Calculated properties

Formula & Space group & System & Theory & Result \\
\hline
L12 TiIr₃ & - & substitutional lanthanum impurity at the titanium site (LaTi), 1-in-8 replacement & DFT-r2SCAN & lattice parameter along the a axis 3.894 Å; average distance from the dopant site to its 12 nearest neighbors 2.867 Å; per-atom volume change ΔV/V_0 2.837 % \\
MgZrTiO₅ (magnesium zirconium titanium oxide) & Cmc2₁ & - & DFT-HSE06 & lattice parameter along the a axis 3.806 Å; lattice parameter b 10.03 Å; unit-cell parameter c 10.31 Å \\